clean Si(100)-p(2×2) surface with asymmetric dimers, surface Si atom (bonded to 3 Si, and to O of the adsorbate; 1.4 Å below the adsorbate-free surface's top heavy atom) beside reacted N2O (split into N2 (with no bond to the surface) and O (on Si)), coverage 0.85 per nm² / PBEsol ΔSCF on r2SCAN+rVV10 geometries (remark: other products may be lower) / Si 2p3/2 BE (vs. E_vac of the adsorbate-free surface, one-point calibration to experiment) 105.05 eV / Si 2p3/2 chemical shift referenced to the substrate's own Si 2p3/2 line 0.71 eV
amorphous SiO2 with 2.1 OSiMe3 and 2.1 OH per nm², surface Si atom (bonded to O and 2 C, and to O of the adsorbate; 1.2 Å below the adsorbate-free surface's top heavy atom) beside reacted HCOOH (turned into C2H5O2 (with CH3 from the slab, on Si)), coverage 0.69 per nm² / PBEsol ΔSCF on r2SCAN+rVV10 geometries (remark: its lab check passed, but had no case like this; one small patch, and a learned potential made the glass; the surface is metastable, as it has a lower form; other products may be lower) / Si 2p3/2 BE (vs. E_vac of the adsorbate-free surface, one-point calibration to experiment) 106.15 eV / Si 2p3/2 chemical shift referenced to the substrate's own Si 2p3/2 line -1.98 eV
clean NiSi(010) surface (indexed in Pnma with b as the shortest axis), surface Si atom (bonded to 4 Ni and Si, and to N of the adsorbate; 0.2 Å above the adsorbate-free surface's top heavy atom) beside intact adsorbed NH2, coverage 0.89 per nm² / RPBE ΔSCF on r2SCAN+rVV10 geometries (remark: its lab check passed, but had no case like this; the thin slab distorts; the surface is metastable, as it has a lower form) / EB(Si 2p3/2) (EF = 0, calibrated to one experimental line) 99.69 eV / Si 2p3/2 chemical shift referenced to the substrate's own Si 2p3/2 line 0.01 eV
bare CoSi2(111), ending in a Si-Co-Si trilayer, surface Si atom (bonded to 3 Co and 2 Si, and to N of the adsorbate; 0.1 Å above the adsorbate-free surface's top heavy atom; one of 2 alike) beside intact adsorbed SiH2(NEt2)2, coverage 0.91 per nm² / RPBE ΔSCF on r2SCAN+rVV10 geometries (remark: its lab check passed, but had no case like this; partly dissociated, with a bond stretched by over 18%; at best metastable, as a reacted form is lower) / EB(Si 2p3/2) (EF = 0, calibrated to one experimental line) 99.56 eV / Si 2p3/2 chemical shift referenced to the substrate's own Si 2p3/2 line 0.07 eV